DFT-r2SCAN predicts that selenium grain-boundary diffusion along the CSL Σ5 (310)[001] symmetric tilt boundary in face-centred cubic silver (remark: this method missed its lab check) has a relative energy of substitutional Se, referenced to the most stable Se state there of 0.00 eV, a relative energy of the substitutional Se–vacancy pair on Ag sites, referenced to the most stable Se state there of 0.37 eV and a relative energy of the Se interstitial or interstitialcy, referenced to the most stable Se state there of 0.24 eV.